DFT results

crystal & space group & case & theory & remark & result \\
\hline
surface of amorphous HfO2, initially bare, where 2.5 O per nm² are each replaced by 2 Cl & - & recoil ejection of HfCl4 from the surface, kick along the outward normal to the group HfCl4 as a whole with ligands that it shared with its neighbours, which has 2 Hf-O and 4 Cl-Hf bonds to the surface and whose Hf lies 2.38 Å below the highest atom, 1.19 nm² cell at 0 K, one trajectory after a recoil of 12.88 eV & r²SCAN molecular dynamics & may be off, as the trajectory didn't conserve energy well; a learned potential made the glass & maximum magnitude of the restoring force acting on the outgoing HfCl4 7.39 eV/Å; increase in HfCl4 height at maximum force F_max 0.75 Å; ejection angle from the surface normal as the HfCl4 clears the surface 8 deg; tangential translational energy of the HfCl4 fragment as it breaks free of the surface 0.01 eV; KE_rot + KE_vib of HfCl4 as it clears the surface 1.26 eV; slab KE as the HfCl4 fragment clears the surface 1.36 eV \\
a-InGaZnO (In:Ga:Zn = 5:1:6) & - & O atom (of a hydroxyl; neighbours Zn at 2.05 Å (which has 4 O), In at 2.18 Å (6 O), In at 2.22 Å (5 O); H at 1.020 Å; 1.02 Å from the defect) at interstitial H (charge +1; as a hydroxyl; nearest metals Zn at 2.2 Å, In at 2.5 Å, Zn at 2.5 Å, In at 2.5 Å and In at 2.6 Å), 1 eV broadening, energy scale calibrated to ZnO's measured peak & LAK with a full core hole on r²SCAN geometries & not checked against measurements; a learned potential made the glass & X-ray absorption cross-section σ at O K-edge peak 1 of 2 0.54 Mb; oxygen K-edge photoabsorption cross section at peak 2 of 2 1.57 Mb \\
cubic BN (F-43m) doped with O on 3.12% of the N sites (2.7×10²¹ cm⁻³) & - & periodic array of neutral dopants, at the undoped r2SCAN lattice, no spin-orbit coupling & LAK on r²SCAN geometries & not checked against measurements; the mass is rough, as the band is strongly mixed & Fermi-surface band velocity as a fraction of the undoped band's, corrected for folding by the dopant superlattice 0.96 \\
bixbyite In2O3 & Ia-3 & Er on In's site, C2-symmetric In site, charge +2, no free-carrier scattering, 1e20 defects/cm³ & r²SCAN + T-matrix and Boltzmann transport & this method missed its lab check on dopants that give free carriers; the defect's scattering is probably a little low & lattice thermal conductivity (T = 300 K, boundary mean free path Λb = 20 nm) 3.25 W/(m K); lattice thermal conductivity (T = 300 K, boundary mean free path Λb = 100 nm) 5.13 W/(m K); lattice thermal conductivity (T = 300 K, boundary mean free path Λb = 1000 nm) 8.49 W/(m K) \\
Al1 N1 & - & germanium on the aluminum site paired with lithium on the aluminum site, charge +1, spin 1, about C1 symmetry, nucleus: N with 3 Al at 1.89 to 1.92 Å and 1 Li at 2.17 Å, with the most spin & PBEsol on HSE06 geometries & the ground state is unsure & ¹⁴N isotropic hyperfine coupling constant 6.55 MHz; axial part b of the ¹⁴N hyperfine interaction (A∥ = a_iso + 2b) 13.6 MHz; CQ(¹⁴N) 4.30 MHz; ∫(ρ↑ − ρ↓) dV over the atom's Voronoi cell 0.596 electrons \\
oxidative attack of aqueous H2O2 on the Si–C bond of the Si(OH)2F-CH3 cluster used to model a low-κ organosilicate & - & 3 further explicit waters, etchant at 1 mol/L, multistep oxidation & B3LYP-D4/C-PCM & this method missed its lab check & free energy difference at 25 °C between the two points that fix the ωB97M-V barrier (upper minus lower) 138.3 kJ/mol \\
amorphous Al2O3 film with W(110) top and bottom electrodes and 6.2 × 10¹⁴ cm⁻² of extra oxygen & - & Al atom (bonded to 5 O at 1.81 to 1.94 Å; 2.3 Å from the defect's centre; 3.4 Å into the amorphous Al2O3 from the electrode's outer plane) at an O vacancy (3.8 Å into the amorphous Al2O3 from the electrode's outer plane) in a stack & r²SCAN ΔSCF & atoms' shifts narrowly missed their lab check; one small model of the interface; the stack has a lower, rebuilt form; includes a wider rearrangement of the stack; a lower structure may be missing; a final state screened by an electron from the metal, up to 1 eV under the poorly screened one; the frozen core made Al's shifts 12% off in test molecules & defect-induced shift in the Al 2p binding energy of the same atom 0.46 eV \\
a-InGaZnO (In:Ga:Zn = 2:3:1) & - & O atom (bonded to 2 In and 1 Ga; 3.72 Å from the defect) at an O vacancy (charge +2; the missing O was bonded to 2 Ga and 1 Zn; nearest metals Ga at 1.7 Å, Ga at 2.3 Å, Zn at 2.5 Å, Ga at 3.4 Å and Zn at 3.7 Å) & LAK on r²SCAN geometries & such values missed their lab check; a learned potential made the glass; includes a lasting rearrangement of the glass & ¹⁷O quadrupolar coupling constant C_Q 4.45 MHz \\